crystal & case & theory & remark & result \\
\hline
surface reaction NH3(ads) + O(ads) → NH2(ads) + OH(ads) on Ir(211) & - & optB88-vdW//rev-vdW-DF2 & not checked against measurements & energy of reaction with all species adsorbed separately -0.30 eV \\
the reaction Ru(cyclo[CCHCHCHCHCH])* → Ru* + cyclo[CCHCHCHCHCH]* on Ru(10-11) & - & optB88-vdW//rev-vdW-DF2 & this method puts whole depositions too far uphill & energy of reaction with all species adsorbed separately -0.10 eV \\
the reaction AlCl2* → AlCl* + Cl* on Mo(321) & - & RPBE//rev-vdW-DF2 & this method puts whole depositions too far uphill & energy of reaction with all species adsorbed separately -0.88 eV \\
elementary step SiF3I* + * → SiF2I* + F* on CoSi2(111) with Si termination & - & rev-vdW-DF2 & not checked against measurements & energy of reaction with all species adsorbed separately -0.55 eV \\
amorphous SiO2 with 1.4 free OH per nm² & ligand transfer O* + Hhfac → O-H* + hfac*, which hands hfac to a top Si atom (originally bonded to 4 O), simulation cell with a 1.45 nm² cross-section parallel to the surface & RPBE//r2SCAN+rVV10 & not checked against measurements; one patch of a glass that a learned potential made; other bonds change too; the site is in a strained three-membered ring; the surface is metastable, as it has a lower form & E(product) − E(separated reactants) -0.04 eV \\
otherwise clean, 2×1-reconstructed (001) face of silicon with rebonded steps of type SB & reaction CH3* + H* → CH4(g) (recombinative desorption) at two neighbouring rebonded atoms at a step's foot (Si-CH3 and Si-H), cell cross-section 4.73 nm² parallel to the surface & RPBE//r2SCAN+rVV10 & not checked against measurements; a structure isn't fully relaxed; its electronic state is in doubt; other bonds change too; the steps were kept buckled, though a level form with spins is lower in some methods & net reaction energy to the desorbed, separated products 1.47 eV; E_rxn, adsorbed final state, no desorption 1.51 eV \\